Co3Fe5 (Cmmm); r²SCAN; shear modulus G: 122 GPa; Young's modulus: 304 GPa; ν: 0.25; theoretical density: 8.30 g/cc; bulk modulus under hydrostatic loading: 203 GPa; AU: 0.37
In3AgLa3Ge2 (P-62m); r²SCAN; mean ε2 over 800–2500 nm (interband only, no Drude term): 39
LaNaTe2O8 (I-4); r2SCAN shifted to the HSE06 gap; refractive index at 589 nm (E ⊥ c): 1.93; RI at 589 nm (along c): 1.90
C17H11Cl2CuN3 (P-1); r2SCAN+rVV10; formation energy: -0.1 eV atom⁻¹